First-principles data

## substitutional W at the Σ5(310)[001] symmetric tilt grain boundary in fcc Cu, GB coverage of one W atom per 0.20 nm², uniaxial strain along the GB normal at 0 K with no lateral strain, 40-site bicrystal supercell, shortest dimension 3.6 Å, 12 Å between GBs, zero strain at the solute-free bicrystal length, positive in tension
RPBE results
remark: not fully relaxed
normal stress (at 19.5% strain): 10.8 GPa
normal stress (at 21% strain): 11.1 GPa